Calculated properties

r²SCAN run on rhombohedral calcium molybdenum oxide Ca3MoO6 (R-3) finished: formation energy from the elements = -2.95 eV atom⁻¹
r2SCAN+rVV10 run on orthorhombic Nb3MoRu intermetallic (Cmcm) finished: formation energy from the elements = -0.25 eV atom⁻¹
r²SCAN run on tetragonal calcium manganese oxide Ca2MnO4 (I4/mmm) finished: formation energy from the elements = -2.81 eV atom⁻¹
r²SCAN run on low cristobalite (SiO2) finished: formation energy from the elements = -3.02 eV atom⁻¹; vs experimental value: formation enthalpy -907.6 kJ/mol (low-cristobalite, 298 K)
r²SCAN run on monoclinic thorium technetium carbide Th2Tc2C3 (C2/m) finished: formation energy from the elements = -0.36 eV atom⁻¹
r²SCAN run on orthorhombic rubidium nitride RbN2 (Immm) finished: formation energy from the elements = -0.20 eV atom⁻¹
r2SCAN+rVV10 run on rhombohedral Sb2TeBr (R-3m) finished: formation energy from the elements = -0.27 eV atom⁻¹
r²SCAN run on orthorhombic CaSbF5 (Pbcm) finished: formation energy from the elements = -3.23 eV atom⁻¹
r²SCAN run on cubic Fe3Co4Ga intermetallic (Im-3m) finished: formation energy from the elements = -0.22 eV atom⁻¹
r²SCAN run on PrTiN2 (Pmmn) finished: formation energy from the elements = -1.68 eV atom⁻¹
r²SCAN run on rhombohedral Be2(BO3)F (R-3c) finished: formation energy from the elements = -3.01 eV atom⁻¹
HSE run on hexagonal Fe2(SeO3)3 (P63/m) finished: formation energy from the elements = -1.10 eV atom⁻¹; vs experimental value: Fe2(SeO3)3 (phase not stated): formation enthalpy -1706.2 kJ/mol (298 K)
r²SCAN run on hexagonal ScMgIn intermetallic (P-62m) finished: formation energy from the elements = -0.37 eV atom⁻¹
r²SCAN run on Nb4AlC2 (P63/mmc) finished: formation energy from the elements = -0.60 eV atom⁻¹
r²SCAN run on monoclinic lanthanum arsenide LaAs2 (P21/c) finished: formation energy from the elements = -1.24 eV atom⁻¹
r²SCAN run on monoclinic Sr2SiS4 (P21/m) finished: formation energy from the elements = -1.82 eV atom⁻¹
r²SCAN run on orthorhombic As2Se5 (Fdd2) finished: formation energy from the elements = -0.07 eV atom⁻¹
r²SCAN run on tetragonal MnAl3 intermetallic (P42/mnm) finished: formation energy from the elements = -0.13 eV atom⁻¹; vs experimental value: MnAl3 (phase not stated): formation enthalpy -15.3 kcal/mol (298 K)
r²SCAN run on YNiSn3 (Pbcm) finished: formation energy from the elements = -0.42 eV atom⁻¹
r²SCAN run on orthorhombic perovskite YInO3 finished: formation energy from the elements = -2.82 eV atom⁻¹
r²SCAN run on orthorhombic potassium calcium iodide K2CaI4 (Pbam) finished: formation energy from the elements = -1.78 eV atom⁻¹
r2SCAN+U run on brownmillerite (Ca2FeAlO5) finished: formation energy from the elements = -2.92 eV atom⁻¹; vs experimental value: formation enthalpy -2.931 eV/atom (293 K)
r2SCAN+rVV10 run on Cd2Ge2AsP3 (C2) finished: formation energy from the elements = -0.15 eV atom⁻¹
r²SCAN run on trigonal Y2O2Se (P-3m1) finished: formation energy from the elements = -3.42 eV atom⁻¹